First-principles data

At the PW91 level, a sheet of YCl3 (yttrium trichloride) (in the InCl3 lattice) shows an electron affinity of 3.64 eV. According to GGA-PBE, a sheet of MgO (magnesium monoxide) has an electron affinity of 1.99 eV. At the vdW-DF-C09 level, a sheet of GeSSe (in the HfSSe lattice) (remark: doubtful) shows an electron affinity of 5.87 eV. According to optB88-vdW, a sheet of ZrSSe (both in-plane lattice constants changed by +2%) (remark: doubtful) has an electron affinity of 5.24 eV. According to GGA-PBEsol, a sheet of ZrNBr has an electron affinity of 4.74 eV. At the DFT-LDA level, a sheet of Sb2SSeTe (both in-plane lattice constants changed by +4.5%) (remark: doubtful) shows an electron affinity of 4.94 eV. At the HSE level, a sheet of BiSbSe3 (remark: doubtful) shows an electron affinity of 5.02 eV. According to RPBE, a sheet of Ga2In2SSe3 (both in-plane lattice constants changed by -1.5%) (remark: doubtful) has an electron affinity of 3.58 eV. At the HSEsol level, a sheet of Sn2Ge2SSe3 (-0.5% biaxial strain in its plane) (remark: doubtful) shows an electron affinity of 3.17 eV. According to HSE, a sheet of W2Te3S (-1.5% biaxial strain in its plane) (remark: doubtful) has an electron affinity of 3.58 eV. According to DFT-LDA, a sheet of Sn2SiGeSe8 (+2.4% biaxial strain in its plane) has an electron affinity of 5.84 eV. At the GGA-PBEsol level, a sheet of ordered In0.5Ga0.5S (uniaxial Δa/a_0 = +0.5%, with a the shortest lattice vector) shows an electron affinity of 4.44 eV. According to GGA-PBEsol, a sheet of GaS has an electron affinity of 3.84 eV. At the DFT-LDA level, a sheet of GeSb2Se4 (remark: doubtful) shows an electron affinity of 5.68 eV. According to GGA-PBEsol, a sheet of ordered SnS0.5Se0.5 (remark: doubtful) has an electron affinity of 3.42 eV. At the RPBE level, a sheet of WMoSe3Te (+1.5% uniaxial strain in its plane, at right angles to a shortest lattice vector) (remark: doubtful) shows an electron affinity of 3.93 eV.